At the HSE06 on r²SCAN geometries level, an O atom (bonded to 2 In and 2 Zn; 2.56 Å from the defect) at interstitial H (charge +1; as a hydroxyl; nearest metals In at 2.6 Å, In at 2.7 Å, In at 2.8 Å, Ga at 2.8 Å and Zn at 2.9 Å) in a-InGaZnO₄ model prepared by cooling at 270 K/ps (remark: such values missed their lab check; a learned potential made the glass; includes a lasting rearrangement of the glass) shows a ¹⁷O quadrupole coupling C_Q (eQV_zz/h) of 3.50 MHz.